We ran PET-MAD-S 1.6 (machine-learned potential) on KO3At (space group R3c) and found that its c44 is 16.55 GPa, its Poisson's ratio (Hill) is 0.323, its polycrystalline longitudinal sound velocity is 3.259 km s⁻¹, its isotropic aggregate V_S is 1.667 km s⁻¹ and its elastic Debye temperature θ_D is 215.9 K.

We ran PET-OMat-S (machine-learned potential) on MgPt4AgSb (space group No. 123) and found that its c44 is 58.60 GPa, its Poisson's ratio (Hill) is 0.339, its polycrystalline longitudinal sound velocity is 3.929 km s⁻¹, its isotropic aggregate V_S is 1.940 km s⁻¹ and its elastic Debye temperature θ_D is 248.7 K.

When Ti4ZnInN2 (space group No. 187) is calculated with PET-MAD-S 1.6 (machine-learned potential), the c44 is 91.97 GPa, the Poisson's ratio (Hill) is 0.229, the polycrystalline longitudinal sound velocity is 6.491 km s⁻¹, the isotropic aggregate V_S is 3.847 km s⁻¹ and the elastic Debye temperature θ_D is 531.1 K.

We ran PET-MAD-S 1.6 (machine-learned potential) on Zr4Si2CN (space group No. 164) and found that its c44 is 123.7 GPa, its Poisson's ratio (Hill) is 0.291, its polycrystalline longitudinal sound velocity is 6.490 km s⁻¹, its isotropic aggregate V_S is 3.523 km s⁻¹ and its elastic Debye temperature θ_D is 464.9 K.

When WNi4 (space group No. 166) is calculated with PET-OMat-S (machine-learned potential), the c44 is 78.75 GPa, the Poisson's ratio (Hill) is 0.372, the polycrystalline longitudinal sound velocity is 4.974 km s⁻¹, the isotropic aggregate V_S is 2.245 km s⁻¹ and the elastic Debye temperature θ_D is 327.8 K.

We ran PET-MAD-S 1.6 (machine-learned potential) on CsTlTiF6 (space group P312) and found that its c44 is 8.36 GPa, its Poisson's ratio (Hill) is 0.340, its polycrystalline longitudinal sound velocity is 2.514 km s⁻¹, its isotropic aggregate V_S is 1.236 km s⁻¹ and its elastic Debye temperature θ_D is 146.9 K.

We ran r2SCAN on ZrPtPb (space group F-43m) and found that its c44 is 63.72 GPa, its Poisson's ratio (Hill) is 0.310, its polycrystalline longitudinal sound velocity is 4.181 km s⁻¹, its isotropic aggregate V_S is 2.195 km s⁻¹ and its elastic Debye temperature θ_D is 258.7 K.

We ran PBEsol on B3AlP2Sb2 (space group No. 156) and found that its c44 is 60.36 GPa, its Poisson's ratio (Hill) is 0.225, its calculated Vickers hardness (empirical relation) is 10.79 GPa, its polycrystalline longitudinal sound velocity is 6.696 km s⁻¹, its isotropic aggregate V_S is 3.987 km s⁻¹ and its elastic Debye temperature θ_D is 512.5 K.